compound  symmetry  system  functional  remark  γ_surf [J m-2]  measured
MnCrTe2(11-20)  P-3m1  6.3 Å thick  PBE  -  0.55  -
MoTiN2(10-10)  P-3m1  9.9 Å thick  vdW-DF-cx  doubtful: it includes the strain energy of another functional's geometry  2.51  -
SrKCO3F(11-20)  P-6m2  5.2 Å thick  r2SCAN  -  0.51  -
TiHf2N3(001)  Immm  18.7 Å thick  PBEsol  -  3.13  -
TlAuSe2(100)  I-4m2  3.7 Å thick  r2SCAN  -  0.22  -
Al2PSb(11-20)  R3m  4.1 Å thick  WC  doubtful: it includes the strain energy of another functional's geometry  0.58  -
Co6Ru(001)  C2/m  11.0 Å thick  PET-OMat-S (machine-learned potential)  -  2.73  -
chalcopyrite zinc silicon phosphide(110)  I-42d  5.7 Å thick  LDA  doubtful: it includes the strain energy of another functional's geometry  1.12  -
ferroelectric orthorhombic hafnium oxide(100)  -  10.5 Å thick  MACE-MPA-0 (machine-learned potential)  -  2.53  -
AlGaN2(11-20)  P3m1  9.5 Å thick  LDA  doubtful: it includes the strain energy of another functional's geometry  2.39  -
CuNi2Ir(110)  Pmmm  6.4 Å thick  LDA  doubtful: it includes the strain energy of another functional's geometry  2.78  -
Pb2TeS(11-20)  R-3m  6.5 Å thick  PET-MAD-S 1.6 (machine-learned potential)  -  0.53  -
cubic zinc selenide(110)  -  10.0 Å thick  PBE  doubtful: it includes the strain energy of another functional's geometry  0.39  surface energy = 0.6 J/m² ((110) face, fracture energy, fracture experiments)
InBPSb  P3m1  (11-20) surface, 5.9 Å film  PBE  -  0.45  -
CoTiSi(10-10)  P-62m  20.9 Å thick  r2SCAN  doubtful: it includes the strain energy of another functional's geometry  3.04  -
alpha-gallium oxide(0001)  -  9.0 Å thick  PBEsol  -  1.11  -
Hg2MgS2Se(11-20)  P3m1  6.4 Å thick  PBE  -  0.28  -
rutile-type zirconia(001)  -  6.5 Å thick  SevenNet-l3i5+D3(BJ) (machine-learned potential)  -  1.60  ZrO2 (monoclinic, P21/c): mean surface energy = 2.9 J/m² (surface enthalpy, hydrated surface, averaged over facets, calorimetry on nanoparticles)
Ta2NbV2C5(010)  Immm  4.4 Å thick  rev-vdW-DF2  doubtful: it includes the strain energy of another functional's geometry  1.95  -
Ta3CN2(010)  Amm2  9.1 Å thick  PBEsol  -  3.50  -
tantalum phosphide (TaP)  P-6m2  (11-20) face, 11.6 Å thick  LDA  doubtful: it includes the strain energy of another functional's geometry  2.88  -
AlGa2Sb3(11-20)  P3m1  8.6 Å thick  SevenNet-0+D3(BJ) (machine-learned potential)  -  0.60  -
rock-salt titanium nitride(001)  Fm-3m  10.5 Å thick  r2SCAN  doubtful: it includes the strain energy of another functional's geometry  1.40  -
SnMnCu2(001)  Cmcm  6.5 Å thick  WC  doubtful: it includes the strain energy of another functional's geometry  1.35  -